Simulation summary

crystal; symmetry; system; functional; remark; result
monoclinic Be₂Si₂P₃Sb; C2, no. 5; -; PET-OMat-S (machine-learned potential); -; formation energy -0.23 eV per atom
trigonal Cd₅HgS₂Te₄; P3m1, no. 156; -; Stillinger-Weber (force field); without LO-TO splitting; highest zone-center phonon frequency 343 cm⁻¹
trigonal Ca₅MgTe₆; P31m, no. 157; -; optB88-vdW; -; hole mass (harmonic mean over directions) 0.347 m_e
orthorhombic GaTaO₄; Cmmm, no. 65; -; r²SCAN; -; formation energy -2.68 eV per atom
tetragonal Sr₄CoCuAg₂N₂; I4/mmm, no. 139; -; HSE06; -; volume 22.0 Å³ per atom
rhombohedral CaPbSe₂; R3̄m, no. 166; -; PBEsol; -; mean electron effective mass 0.20 electron masses
tetragonal TaPtCoAl; P4mm, no. 99; -; PET-OMat-S (machine-learned potential); -; lowest optical phonon at the zone centre (negative if imaginary) 93.73 cm⁻¹
tetragonal ScPtAg; I4mm, no. 107; -; PBEsol; without LO-TO splitting; highest zone-center phonon frequency 237 cm⁻¹
Ti4Ta4SiGe3; Amm2; -1.2% biaxial strain in the (100) plane; PBEsol; -; "lattice constant a 5.342 Å; lattice constant b 5.250 Å; lattice constant c 13.91 Å; density 9.885 g/cm³; mean distance to the nearest neighbour 2.575 Å; shortest distance from Ge to its first shell of neighbours 2.550 Å"
tetragonal BeLiVO₄; I4̄, no. 82; -; HSE06; -; computed band gap 5.30 eV
tetragonal AuAg₄; I4/m, no. 87; pressure: 2.5 GPa; mBEEF; -; volume 16.9 Å³ per atom
tetragonal ordered AgGa₂.₅Al₀.₅; I4/mmm, no. 139; -; MACE-MPA-0 (machine-learned potential); -; volume 18.2 Å³ per atom
orthorhombic ordered Sn₀.₅Ge₀.₅O₂; Pmmm, no. 47; +4.5% strain applied along the [100] axis; HSE06; -; "computed smallest direct gap 2.441 eV; energy relative to the unstrained cell 22.29 meV/atom; uniaxial stress, positive in tension 14.38 GPa"
tetragonal RuPb₂; I4/mcm, no. 140; pressure: 6 GPa; r²SCAN; -; "lattice constant a 6.533 Å; lattice constant c 5.822 Å; density 13.78 g/cm³; mean distance to the nearest neighbour 2.841 Å; shortest distance from Ru to its first shell of neighbours 2.841 Å; longest distance from Ru to its first shell of neighbours 2.911 Å"
orthorhombic CrPt₂; Immm, no. 71; -; PBEsol+DMFT; not the ground state; "largest lasting moment of a d shell in the paramagnet 1.480 μB; largest instantaneous moment of a d shell 2.578 μB; mass enhancement of the quasiparticles 2.280"
rhombohedral LaBiSc₂O₆; R3, no. 146; -; r²SCAN; -; hole mass (harmonic mean over directions) 6.062 m_e